KV₂O₇Se in Pnma
functional: r2SCAN+U
field gradient Vzz (K): -1.67 ×10²¹ V/m²
field gradient's asymmetry (K): 0.65
quadrupole coupling size (K): 2.44 MHz
highest NQR line (K): 1.30 MHz
field gradient Vzz (Se): -35.0 ×10²¹ V/m²
field gradient's asymmetry (Se): 0.31

RuMg₂Y in Cmcm
functional: DFT (r2SCAN)
field gradient Vzz (Y): 6.93 ×10²¹ V/m²
field gradient's asymmetry (Y): 0.69
field gradient Vzz (Mg): 1.34 ×10²¹ V/m²
field gradient's asymmetry (Mg): 0.80
quadrupole coupling size (Mg): 6.44 MHz
highest NQR line (Mg): 1.76 MHz

PdNiHf₄ in P4/mcc
functional: DFT (r2SCAN)
field gradient Vzz (Hf): 14.3 ×10²¹ V/m²
field gradient's asymmetry (Hf): 0.88
quadrupole coupling size (Hf): 1165 MHz
highest NQR line (Hf): 229 MHz
field gradient Vzz (Ni): 3.08 ×10²¹ V/m²
field gradient's asymmetry (Ni): 0.00

MoPb₂RbF₈ in P2/m
functional: r2SCAN+U
field gradient Vzz (Mo): -3.84 ×10²¹ V/m²
field gradient's asymmetry (Mo): 0.69
quadrupole coupling size (Mo): 2.04 MHz
highest NQR line (Mo): 0.569 MHz